Crystal	System	Functional	Remark	Average ECN of Y	Average Y bond length [angstrom]	avg. Y partial charge (Bader) [e]	Shortest Y–H distance [angstrom]	Mean change of the bond vectors well away from the dopants [angstrom]
polar o-phase (Pca21) ZrO2 (100) film with 6 layers of metal ions and vacuum on both sides	polar axis c, 1×2 cell, bare, doped with 1 Y for Zr and 1 interstitial H per 51 Å² cell, dopants in the middle layers	r2SCAN+rVV10	not checked against measurements; the doped film is only metastable	6.7	2.270	2.25	2.78	0.04